When the (11-20) facet of ordered Cd$_{0.5}$Zn$_{0.5}$O (space group P3m1, #156) (film thickness 10.1 Å) is calculated with HSE03, the calculated band gap E$_{g}$ is 1.83 eV.
When Hf$_{2}$TiSnS$_{8}$ (space group P2/m, #10) is calculated with PBE+D3(BJ), the atomic volume is 21.1 Å³/atom.
When the (11-20) facet of PtSeTe (space group P3m1, #156) (film thickness 3.9 Å) is calculated with DFT-PBE, the VBM depth below vacuum is 4.67 eV.
We ran PBE+D3(BJ) on a neutral S vacancy (VS) (site 1 of 3) in HfTaS3Se (space group P3m1) (supercell of 24 atoms) and found that its N(E) within ~0.4 eV of E$_{F}$ is 0.344 states/eV per atom.
When the (010) facet of ordered Ge$_{0.5}$SiSn$_{0.5}$C (space group Cm, #8) (film thickness 5.1 Å) is calculated with DFT-PBEsol, the calculated band gap E$_{g}$ is 0.00 eV.
We ran PET-OMat-S (machine-learned potential) on the (11-20) facet of Ti$_{3}$Pt$_{3}$Ge$_{2}$Si (space group P3m1, #156) (film thickness 8.4 Å) and found that its surface formation energy is 1.87 J/m^2.
We ran DFT-PBE on an ultrathin sheet of ordered TaSnSe$_{3.5}$S$_{0.5}$ (remark: doubtful: it includes the strain energy of another functional's geometry) and found that its formation energy is -0.56 eV per atom.
We ran DFT-PBEsol on the (110) facet of LiAgTe (space group F-43m, #216) (film thickness 11.5 Å) and found that its nearest-neighbor distance averaged over all atoms is 2.759 Å, its film thickness (nucleus to nucleus) is 9.599 Å and its minimum interatomic distance is 2.712 Å.
We ran DFT-PBE on a neutral P-on-Sb antisite in In4SbP3 (space group P-43m) (32-atom cell, from the pure elements) (remark: doubtful: it includes the strain energy of another functional's geometry) and found that its formation energy is -0.89 eV.
When Mo$_{2}$WO$_{9}$ (space group Cmmm, #65) is calculated with PET-OMAD-S (machine-learned potential) (remark: doubtful: the cell and its end members may not have kept one structure), the mixing energy relative to WO$_{3}$ and MoO$_{3}$ in the P6/mmm structure is 1.175 meV/atom.
When a neutral vacant O site in Si$_{2}$COS (space group Cc, #9) (30-atom host supercell, chemical potentials taken from the elemental phases) is calculated with DFT-PBE (remark: doubtful: it includes the strain energy of another functional's geometry), the formation energy is 4.80 eV.
When a Ge dopant on a Sb site (site 2 of 6) in In$_{2}$GaSb$_{3}$ (space group Pm, #6) (1/12 substitution) is calculated with DFT-r2SCAN (remark: doubtful), the substitution energy is 0.78 eV.
When a neutral vacant Si site (site 2 of 8) in GeSi$_{2}$ (space group Cm, #8) (36-atom supercell) is calculated with DFT-PBEsol, the average outward breathing displacement of the defect's nearest neighbours is -0.247 Å and the displacement d$_{max}$ of the most displaced host atom is 0.449 Å.
We ran SevenNet-0 (machine-learned potential) on the (111) facet of α-tin (space group Fd-3m, #227) (hydrogen-terminated film, 15.1 Å thick) and found that its surface energy referenced to the bulk and molecular H$_{2}$ is 0.297 J/m^2.
We ran DFT-HSE06 on an ultrathin sheet of antimony oxybromide (space group P4/nmm, #129) (1 ML) and found that its VBM depth below vacuum is 7.39 eV.
When the (11-20) facet of NiFe (space group P-6m2, #187) (film thickness 6.2 Å) is calculated with DFT-PBEsol, the nearest-neighbor distance averaged over all atoms is 2.405 Å, the film thickness (nucleus to nucleus) is 4.894 Å and the minimum interatomic distance is 2.394 Å.